Computed values

Task: estimate the r²SCAN+U (on a learned potential's structures, which DFT didn't relax again where its forces were small, with any size correction from that potential's own relaxations) result for scheelite-type VLuO$_4$ in I4$_1$/a, no. 88 (ion: Lu, by: vacancy, directions: 3).
Answer: E$_m$ (Lu vacancy, 3D) 2.99 eV